Calculated properties

1. ScCl3 (space group R-3): PBE+D3(BJ) direction-averaged hole mass mh (harmonic mean) 1.517 m_0
2. In3PSb2 (010) (space group Imm2), 6.7 Å thick film: LDA computed minimum vertical band gap 0.611 eV